* Sc₂CoIr₃Si₄ (P4̄m2, tetragonal): r²SCAN color coordinate L* 76, CIELAB red-green coordinate a* 0.00, b* coordinate in CIELAB colour space 2, metric chroma C*ab 2
* Sc₄PtGa₁₂ (Im3̄m, cubic): r²SCAN color coordinate L* 81, CIELAB red-green coordinate a* -1, b* coordinate in CIELAB colour space 4, metric chroma C*ab 4
* SrRuAs₂ (P4/nmm, tetragonal): r²SCAN color coordinate L* 77, CIELAB red-green coordinate a* -6, b* coordinate in CIELAB colour space 14, metric chroma C*ab 15
* Ca₂Zn₃GaAl₄ (P4̄m2, tetragonal): r²SCAN color coordinate L* 81, CIELAB red-green coordinate a* 1, b* coordinate in CIELAB colour space -1, metric chroma C*ab 2
* Ag₅MgS₄ (Immm, orthorhombic): r²SCAN color coordinate L* 52, CIELAB red-green coordinate a* -2, b* coordinate in CIELAB colour space -8, metric chroma C*ab 8
* aluminum (R3̄m, rhombohedral): r²SCAN color coordinate L* 97, CIELAB red-green coordinate a* 0.00, b* coordinate in CIELAB colour space 0.00, metric chroma C*ab 0.00
* Sc₂PtSn₂ (C2/m, monoclinic): r²SCAN color coordinate L* 76, CIELAB red-green coordinate a* -1, b* coordinate in CIELAB colour space 0.00, metric chroma C*ab 1
* Sr₂Pd₆SiSb (C2/m, monoclinic): r²SCAN color coordinate L* 76, CIELAB red-green coordinate a* -1, b* coordinate in CIELAB colour space -1, metric chroma C*ab 1
* Ta₆MoPt (I4/mmm, tetragonal): r²SCAN color coordinate L* 81, CIELAB red-green coordinate a* 1, b* coordinate in CIELAB colour space 3, metric chroma C*ab 3
* FrPd₂Cl₈ (P2/m, monoclinic): r²SCAN+rVV10 color coordinate L* 66, CIELAB red-green coordinate a* -6, b* coordinate in CIELAB colour space 6, metric chroma C*ab 8
* Tm₄RhIn (F4̄3m, cubic): r²SCAN color coordinate L* 75, CIELAB red-green coordinate a* 2, b* coordinate in CIELAB colour space -7, metric chroma C*ab 8
* Ba2AgBi2 (C2/m): r²SCAN+rVV10 color coordinate L* 73, CIELAB red-green coordinate a* -1, b* coordinate in CIELAB colour space 4, metric chroma C*ab 4
* Pd₁₂ZnBi₃ (P4/mmm, tetragonal): r²SCAN color coordinate L* 85, CIELAB red-green coordinate a* -1, b* coordinate in CIELAB colour space 1, metric chroma C*ab 2
* YPt₂Ga (P6₃/mmc, hexagonal): r²SCAN color coordinate L* 76, CIELAB red-green coordinate a* 4, b* coordinate in CIELAB colour space 4, metric chroma C*ab 5
* PdAu₂Bi (Pmmn, orthorhombic): r²SCAN color coordinate L* 83, CIELAB red-green coordinate a* 1, b* coordinate in CIELAB colour space 3, metric chroma C*ab 4
* RbZn₁₃ (Fm3̄c, cubic): r²SCAN color coordinate L* 86, CIELAB red-green coordinate a* 1, b* coordinate in CIELAB colour space -1, metric chroma C*ab 2
* Ti₃NiGa₂ (P4/mmm, tetragonal): r²SCAN color coordinate L* 76, CIELAB red-green coordinate a* -1, b* coordinate in CIELAB colour space -1, metric chroma C*ab 1
* Sc₃NiPd₂ (P4/mmm, tetragonal): r²SCAN color coordinate L* 69, CIELAB red-green coordinate a* 6, b* coordinate in CIELAB colour space 14, metric chroma C*ab 16
* CuPdOSe (P4/nmm): r²SCAN color coordinate L* 73, CIELAB red-green coordinate a* 6, b* coordinate in CIELAB colour space -6, metric chroma C*ab 9
* Nb₂Pd₄Pt (C2/m, monoclinic): r²SCAN color coordinate L* 79, CIELAB red-green coordinate a* 1, b* coordinate in CIELAB colour space -3, metric chroma C*ab 4
* Y2PdPt4Ga3 (P-4m2): r²SCAN color coordinate L* 77, CIELAB red-green coordinate a* 3, b* coordinate in CIELAB colour space 6, metric chroma C*ab 6
* Sc₂CoNi₃ (R3̄m, rhombohedral): r²SCAN color coordinate L* 83, CIELAB red-green coordinate a* -1, b* coordinate in CIELAB colour space 6, metric chroma C*ab 6
* CaInGa4 (P6/mmm): r²SCAN color coordinate L* 92, CIELAB red-green coordinate a* -3, b* coordinate in CIELAB colour space 0.00, metric chroma C*ab 3
* Zr₅Ge₂Te₂ (Cmce, orthorhombic): r²SCAN color coordinate L* 73, CIELAB red-green coordinate a* 3, b* coordinate in CIELAB colour space 4, metric chroma C*ab 5
* Ti4MoCu (P4/mmm): r²SCAN color coordinate L* 81, CIELAB red-green coordinate a* 0.00, b* coordinate in CIELAB colour space 6, metric chroma C*ab 6
* Nb₄NiSi (I422, tetragonal): r²SCAN color coordinate L* 79, CIELAB red-green coordinate a* -3, b* coordinate in CIELAB colour space 2, metric chroma C*ab 3
* Ni7AlSn2As2 (I4/mmm): r²SCAN color coordinate L* 83, CIELAB red-green coordinate a* -1, b* coordinate in CIELAB colour space 3, metric chroma C*ab 3
* Mg₅Rh₆Sb (Immm, orthorhombic): r²SCAN color coordinate L* 79, CIELAB red-green coordinate a* 1, b* coordinate in CIELAB colour space 3, metric chroma C*ab 3
* BiSc4TeSe2 (P2/m): r²SCAN color coordinate L* 65, CIELAB red-green coordinate a* 2, b* coordinate in CIELAB colour space -2, metric chroma C*ab 3
* Nb₂Co₂Ir (P4/mbm, tetragonal): r²SCAN color coordinate L* 79, CIELAB red-green coordinate a* 1, b* coordinate in CIELAB colour space -1, metric chroma C*ab 2
* Ag₄Au₃Sn₂ (C2/m, monoclinic): r²SCAN color coordinate L* 90, CIELAB red-green coordinate a* 0.00, b* coordinate in CIELAB colour space 5, metric chroma C*ab 5
* Ba₄AuN (Cmcm, orthorhombic): r²SCAN color coordinate L* 60, CIELAB red-green coordinate a* -13, b* coordinate in CIELAB colour space 0.00, metric chroma C*ab 13